Calculated properties

(100) In1 Pd2 Y2 surface (space group P4/mbm, no. 127), t_film = 11.5 Å by PET-OMAD-S (machine-learned potential) => surface energy 1.29 J/m²
(11-20) C2 In2 Ta1 Ti3 surface (space group P3m1, no. 156), t_film = 7.8 Å by vdW-DF3-opt1 (remark: doubtful: it includes the strain energy of another functional's geometry) => surface energy 2.53 J/m²